r²SCAN+rVV10 gives amorphous Si76Zr24 oxide (remark: a learned potential made the glass) a ρ of 2.845 g cm⁻³, a Young modulus of 65.2 GPa, an average cation coordination number of 4.34, a mean bond length ⟨d⟩ of 1.750 Å and a formation energy of -3.09 eV/atom.

r²SCAN+rVV10 gives Ta0.67Bi0.17Si0.16O2.25 glass (remark: a learned potential made the glass) a ρ of 7.009 g cm⁻³, a Young modulus of 83.1 GPa, an average cation coordination number of 5.32, a mean bond length ⟨d⟩ of 1.972 Å and a formation energy of -2.81 eV/atom.

r²SCAN+rVV10 gives Ta0.43Zr0.35La0.22O2.1 glass (remark: a learned potential made the glass) a ρ of 6.944 g cm⁻³, a Young modulus of 106 GPa, an average cation coordination number of 6.47, a mean bond length ⟨d⟩ of 2.175 Å and a formation energy of -3.44 eV/atom.

r²SCAN+rVV10 predicts that amorphous In71Zn15Mg14 oxide (remark: a learned potential made the glass) has a ρ of 6.353 g cm⁻³, a Young modulus of 108 GPa, an average cation coordination number of 5.23, a mean bond length ⟨d⟩ of 2.121 Å and a formation energy of -1.87 eV/atom.

r2SCAN predicts that amorphous Co75Hf19B6 (remark: a learned potential made the glass) has a ρ of 10.53 g cm⁻³, an average coordination number of 12.2, a mean bond length ⟨d⟩ of 2.600 Å and a formation energy of -0.0591 eV/atom.

r²SCAN+rVV10 gives Y0.44Hf0.36Al0.2O1.68 glass (remark: a learned potential made the glass) a ρ of 6.458 g cm⁻³, a Young modulus of 129 GPa, an average cation coordination number of 6.02, a mean bond length ⟨d⟩ of 2.152 Å and a formation energy of -3.69 eV/atom.

r²SCAN+rVV10 predicts that amorphous As39Ge8Te53 (remark: a learned potential made the glass) has a ρ of 5.320 g cm⁻³, a Young modulus of 19.6 GPa, an average coordination number of 2.59, a mean bond length ⟨d⟩ of 2.627 Å and a formation energy of 0.0992 eV/atom.

r²SCAN+rVV10 gives As0.35Se0.65 glass (remark: a learned potential made the glass) a ρ of 4.416 g cm⁻³, a Young modulus of 15.2 GPa, an average coordination number of 2.36, a mean bond length ⟨d⟩ of 2.420 Å and a formation energy of -0.0276 eV/atom.

r²SCAN+rVV10 gives hafnium scandium aluminum oxynitride glass (Sc/(Hf+Sc+Al) = 0.28, Al/(Hf+Sc+Al) = 0.08, N/(N+O) = 0.22) (remark: a learned potential made the glass) a ρ of 7.757 g cm⁻³, a Young modulus of 154 GPa, an average cation coordination number of 5.85, a mean bond length ⟨d⟩ of 2.098 Å and a formation energy of -3.24 eV/atom.

r²SCAN+rVV10 predicts that Ga0.24Ge0.36Se0.33S0.07 glass (remark: a learned potential made the glass) has a ρ of 4.787 g cm⁻³, a Young modulus of 51.5 GPa, an average coordination number of 3.43, a mean bond length ⟨d⟩ of 2.455 Å and a formation energy of -0.260 eV/atom.

r²SCAN+rVV10 gives Ge0.31As0.18Se0.1S0.41 glass (remark: a learned potential made the glass) a ρ of 3.610 g cm⁻³, a Young modulus of 23.3 GPa, an average coordination number of 2.79, a mean bond length ⟨d⟩ of 2.331 Å and a formation energy of -0.163 eV/atom.

a learned potential predicts that amorphous Mg57Si43 oxide has a ρ of 2.700 g cm⁻³, a number density of 80.95 atoms/nm³ and an average cation coordination number of 4.478.

r²SCAN+rVV10 gives As0.2Te0.23Se0.57 glass (remark: a learned potential made the glass) a ρ of 4.788 g cm⁻³, a Young modulus of 16.6 GPa, an average coordination number of 2.26, a mean bond length ⟨d⟩ of 2.510 Å and a formation energy of 0.0378 eV/atom.

r²SCAN+rVV10 predicts that Nb0.67La0.33O2.17 glass (remark: a learned potential made the glass) has a ρ of 5.206 g cm⁻³, a Young modulus of 74.6 GPa, an average cation coordination number of 6.30, a mean bond length ⟨d⟩ of 2.180 Å and a formation energy of -3.19 eV/atom.

r²SCAN+rVV10 predicts that Hf0.49Al0.4Zn0.11O1.69 glass (remark: a learned potential made the glass) has a ρ of 7.066 g cm⁻³, a Young modulus of 151 GPa, an average cation coordination number of 5.55, a mean bond length ⟨d⟩ of 2.003 Å and a formation energy of -3.35 eV/atom.

r²SCAN+rVV10 gives Hf0.54Sc0.25Zr0.21O1.88 glass (remark: a learned potential made the glass) a ρ of 7.432 g cm⁻³, a Young modulus of 144 GPa, an average cation coordination number of 6.41, a mean bond length ⟨d⟩ of 2.115 Å and a formation energy of -3.74 eV/atom.